Simulation summary

gas-phase dissociative electron attachment e⁻ + HfCl2(OtBu) → HfCl(OtBu)⁻ + Cl | r2SCAN-D4//ωB97X-D3(BJ) (remark: not checked against measurements) | thermochemical threshold at 0 K 4.66 eV
appearance of O⁺ from gaseous VO(OH) under electron impact (co-products: V(OH) + 2 e⁻) | ωB97M-V//ωB97X-D3(BJ) (remark: not checked against measurements) | thermochemical threshold at 0 K 20.11 eV
gas-phase dissociative electron attachment e⁻ + Mo(O)EtCl → Mo(O)Et⁻ + Cl | ωB97M-V//ωB97X-D3(BJ) (remark: not checked against measurements; a ground state's spin is unsure) | thermochemical threshold at 0 K 3.67 eV
the gas-phase dissociative ionization e⁻ + HfMeCl2 → HfCl2⁺ + CH3 + 2 e⁻ | B2GP-PLYP-D3(BJ)//ωB97X-D3(BJ) (remark: not checked against measurements) | thermochemical threshold at 0 K 10.58 eV
neutral loss of NH2 on electron ionization of gaseous GeF(NH2) (products: GeF⁺ + NH2 + 2 e⁻) | B2GP-PLYP-D3(BJ)//ωB97X-D3(BJ) (remark: not checked against measurements) | thermochemical threshold at 0 K 11.35 eV
BFI⁺ + F + 2e⁻ channel in electron ionization of gaseous BF2I | CCSD(T)//ωB97X-D3(BJ) (remark: not checked against measurements) | thermochemical threshold at 0 K 14.49 eV
PI2⁺ + I + 2e⁻ channel in electron ionization of gaseous PI3 | B2GP-PLYP-D3(BJ)//ωB97X-D3(BJ) (remark: not checked against measurements) | thermochemical threshold at 0 K 9.91 eV
the gas-phase dissociative ionization e⁻ + GeF3Cl → GeF3 + Cl⁺ + 2 e⁻ | B2GP-PLYP-D3(BJ)//ωB97X-D3(BJ) (remark: not checked against measurements) | thermochemical threshold at 0 K 16.86 eV
gas-phase ion-pair formation e⁻ + Si(OH)(OtBu) → Si(OtBu)⁺ + OH⁻ + e⁻ | ωB97M-V//ωB97X-D3(BJ) (remark: not checked against measurements) | thermochemical threshold at 0 K 9.34 eV
gas-phase dissociative electron attachment e⁻ + Si(NEtMe)(OMe)2 → Si(NEtMe)(OMe) + OCH3⁻ | B2GP-PLYP-D3(BJ)//ωB97X-D3(BJ) (remark: not checked against measurements) | thermochemical threshold at 0 K 1.29 eV
dissociative electron attachment to gas-phase MoOBr2 yielding MoOBr⁻ + Br | B2GP-PLYP-D3(BJ)//ωB97X-D3(BJ) (remark: not checked against measurements; a ground state's spin is unsure) | thermochemical threshold at 0 K 2.41 eV
electron-induced ion-pair dissociation of gaseous Rh(C2H4)2 into C2H4⁺ and Rh(C2H4)⁻ | ωB97M-V//ωB97X-D3(BJ) (remark: not checked against measurements; spin-contaminated) | thermochemical threshold at 0 K 11.31 eV
appearance of Ga⁺ from gas-phase GaH under electron impact (co-products: H + 2 e⁻) | r2SCAN-D4//ωB97X-D3(BJ) (remark: not checked against measurements) | thermochemical threshold at 0 K 8.90 eV
formation of the AlH2(NH3)⁺/H⁻ ion pair in electron collisions with free AlH3(NH3) molecules | r2SCAN-D4//ωB97X-D3(BJ) (remark: not checked against measurements) | thermochemical threshold at 0 K 8.57 eV
the gas-phase dissociative ionization e⁻ + TiCl3(NEt2) → TiCl2(NEt2)⁺ (rearranged) + Cl + 2 e⁻ | r2SCAN-D4//ωB97X-D3(BJ) (remark: not checked against measurements) | thermochemical threshold at 0 K 11.42 eV
the gas-phase ion-pair formation e⁻ + Hf(tBu)(OMe)3 → Hf(OMe)3⁺ + tBu⁻ + e⁻ | ωB97M-V//ωB97X-D3(BJ) (remark: not checked against measurements) | thermochemical threshold at 0 K 9.02 eV
dissociative electron attachment to gas-phase AlHI2 yielding AlHI⁻ + I | CCSD(T)//ωB97X-D3(BJ) (remark: not checked against measurements) | thermochemical threshold at 0 K 1.54 eV
HOCO⁺ + H + 2e⁻ channel in electron ionization of gaseous HCOOH, parent molecule: formic acid | CCSD(T)//ωB97X-D3(BJ) | thermochemical threshold at 0 K 12.25 eV
the gas-phase dissociative electron attachment e⁻ + CF2I2 → CF2I + I⁻ | CCSD(T)//ωB97X-D3(BJ) (remark: not checked against measurements) | thermochemical threshold at 0 K -0.96 eV
gas-phase ion-pair formation e⁻ + RuCp(CO)2 → Ru(CO)2⁺ + Cp⁻ + e⁻ | B2GP-PLYP-D3(BJ)//ωB97X-D3(BJ) (remark: not checked against measurements) | thermochemical threshold at 0 K 10.15 eV
dissociative electron attachment to gas-phase NiHBr yielding NiBr⁻ + H | ωB97M-V//ωB97X-D3(BJ) (remark: not checked against measurements; a ground state's spin is unsure) | thermochemical threshold at 0 K 0.91 eV
the gas-phase ion-pair formation e⁻ + PtOBr2 → PtBr2⁺ + O⁻ + e⁻ | ωB97M-V//ωB97X-D3(BJ) (remark: not checked against measurements; a ground state's spin is unsure) | thermochemical threshold at 0 K 11.02 eV
gas-phase dissociative ionization e⁻ + AlPhCl2 → AlPhCl + Cl⁺ + 2 e⁻ | B2GP-PLYP-D3(BJ)//ωB97X-D3(BJ) (remark: not checked against measurements) | thermochemical threshold at 0 K 17.96 eV
the gas-phase ion-pair formation e⁻ + InH(OiPr) → In(OiPr)⁺ + H⁻ + e⁻ | B2GP-PLYP-D3(BJ)//ωB97X-D3(BJ) (remark: not checked against measurements) | thermochemical threshold at 0 K 8.49 eV